DFT results

- Al2Pd2La (No. 129), neutral Pd antisite on the Al site (Pd_Al) (4-fold site), 30-atom cell, from the pure elements: BEEF-vdW (remark: doubtful: it includes the strain energy of another functional's geometry) defect formation enthalpy ΔHf 0.40 eV
- V4W3 (I4/mmm), neutral V-on-W antisite (8-fold site), 35-atom cell, V-rich: DFT (r2SCAN) defect formation enthalpy ΔHf 0.02 eV
- Zn4Cu7Ni (No. 2), neutral Zn vacancy (V_Zn) (site 2 of 2), 24-atom cell, from the pure elements: BEEF-vdW (remark: doubtful: it includes the strain energy of another functional's geometry) defect formation enthalpy ΔHf 0.77 eV
- PtIr3Ge4 (No. 6), neutral Pt vacancy (V_Pt), 32-atom cell, from the pure elements: r2SCAN+D3(BJ) (remark: doubtful: it includes the strain energy of another functional's geometry) defect formation enthalpy ΔHf 1.77 eV